Calculated properties

When Au2PdNi3Ta2 (space group Ibam) (Ibam-type order, 50% pairs of dissimilar atoms) is calculated with HISS, the density of states within about 0.4 eV of the Fermi level is 0.495 states/eV per atom.

We ran mTASK on ZrNbFe2P2 (space group Pmn21) (+1.5% shear strain between [001] and [010]) (remark: doubtful: the average over energy may be far from the value at the Fermi level itself, and can even change the other way) and found that its density of states within about 0.4 eV of the Fermi level is 0.531 states/eV per atom.

We ran r2SCAN on Mn8PtPdCo2 (space group C2/m) (in the unit cell of Co2PdPtNi8) and found that its density of states within about 0.4 eV of the Fermi level is 0.984 states/eV per atom, its spin polarisation near the Fermi level is 34.89 % and its largest spin moment on one atom is 3.038 μB.

We ran HSE06 on ordered Ti2InSn2.5Ge0.5 (space group Cm) and found that its density of states within about 0.4 eV of the Fermi level is 0.340 states/eV per atom.

We ran LDA on MnHg3Se4 (space group P-43m) (no spin) and found that its density of states within about 0.4 eV of the Fermi level is 0.602 states/eV per atom and its energy relative to the ferromagnetic start is 615.3 meV per Mn atom.

We ran PBEsol on HfMo6P4 (space group P-6m2) (at 1.5 GPa) and found that its density of states within about 0.4 eV of the Fermi level is 0.659 states/eV per atom.

When Ir3CuAl4 (space group P4/mmm) is calculated with vdW-DF-C09, the density of states within about 0.4 eV of the Fermi level is 0.219 states/eV per atom.

We ran PBEsol on Ni5Au2Rh4 (space group P-1) (in the unit cell of Co2Rh4Ni5) and found that its density of states within about 0.4 eV of the Fermi level is 1.552 states/eV per atom, its spin polarisation near the Fermi level is -3.28 % and its largest spin moment on one atom is 0.103 μB.

We ran HSE06 on ordered Ni5Al0.5Ga0.5As (space group I4/mmm) and found that its density of states within about 0.4 eV of the Fermi level is 0.150 states/eV per atom.

When SnPt3Y3 (space group Cmcm) is calculated with r2SCAN (remark: doubtful: it relaxed to a cell whose proportions differ from the given one's by over 8%), the density of states within about 0.4 eV of the Fermi level is 0.574 states/eV per atom.

When ordered W0.75Mo0.25N (space group Cm) is calculated with mBEEF, the density of states within about 0.4 eV of the Fermi level is 0.530 states/eV per atom.

We ran r2SCAN+D3(BJ) on Ga2Cu5ZnCa4 (space group Amm2) and found that its density of states within about 0.4 eV of the Fermi level is 0.410 states/eV per atom.

When Fe5VS8 (space group Pm) ((001) plane strained biaxially by -1.6%) is calculated with vdW-DF2, the density of states within about 0.4 eV of the Fermi level is 0.740 states/eV per atom.

When MoReTaZrS8 (space group Pmm2) is calculated with r2SCAN, the density of states within about 0.4 eV of the Fermi level is 0.342 states/eV per atom.

When HfSb (space group Cmcm) is calculated with r2SCAN, the density of states within about 0.4 eV of the Fermi level is 0.494 states/eV per atom and the energy relative to the P63/mmc structure is -80.00 meV/atom.

We ran HSE06 on Y6GeTe3Se2 (space group C2/m) and found that its density of states within about 0.4 eV of the Fermi level is 0.341 states/eV per atom.

We ran SG4 on tin ditelluride (SnTe2) (space group Pa-3) (remark: doubtful) and found that its density of states within about 0.4 eV of the Fermi level is 0.579 states/eV per atom.

We ran r2SCAN+D3(BJ) on Ru2TaZrBa4O12 (space group R-3m) (+1% (0001) biaxial strain, out-of-plane dimension fixed) and found that its density of states within about 0.4 eV of the Fermi level is 0.226 states/eV per atom, its spin polarisation near the Fermi level is -99.22 % and its largest spin moment on one atom is 0.958 μB.

We ran r2SCAN-L on PtPdFe4B4 (space group P4/m) (↑↓↑↓ spin stacking of (001) planes) and found that its density of states within about 0.4 eV of the Fermi level is 0.721 states/eV per atom and its largest spin moment on one atom is 2.312 μB.

We ran r2SCAN on VTiZrN3 (space group P-3m1) (P-3m1-type order, 0% pairs of dissimilar atoms) and found that its density of states within about 0.4 eV of the Fermi level is 0.570 states/eV per atom and its energy relative to the P3m1 order is 7.430 meV/atom.

We ran LAK on Ta4CoP (space group P4/mcc) and found that its density of states within about 0.4 eV of the Fermi level is 0.582 states/eV per atom.

We ran PBEsol on Cu2Y3GdO8 (space group Amm2) and found that its density of states within about 0.4 eV of the Fermi level is 0.121 states/eV per atom, its spin polarisation near the Fermi level is 6.80 % and its largest spin moment on one atom is 6.838 μB.

We ran WC on Sc2Ca3O7 (space group I4/mmm) (remark: doubtful: the average over energy may be far from the value at the Fermi level itself, and can even change the other way) and found that its density of states within about 0.4 eV of the Fermi level is 0.841 states/eV per atom.

We ran PBEsol on ordered Mo0.5W2.5Ir2Ni (space group Cm) and found that its density of states within about 0.4 eV of the Fermi level is 0.746 states/eV per atom.